Simulation summary

When an H atom (of a hydroxyl; nearest O at 0.979 and 2.07 Å; its O has Ga at 1.92 Å (which has 5 O), Ga at 2.06 Å (5 O)) at interstitial H (charge -1; as a hydroxyl; nearest metals Ga at 2.4 Å, Ga at 2.6 Å, Zn at 2.9 Å, In at 2.9 Å and Zn at 3.0 Å) in am-InGaZnO4 is calculated with LAK on r2SCAN geometries (remark: such values missed their lab check, which had only other elements; a learned potential made the glass; it may ionize in a larger cell; metals trap two of the electrons, and in HSE06 such forms are almost never as stable as charge +1; includes a lasting rearrangement of the glass), the NQCC C_Q for ²H is 0.252 MHz and the asymmetry parameter η of the electric field gradient tensor is 0.09.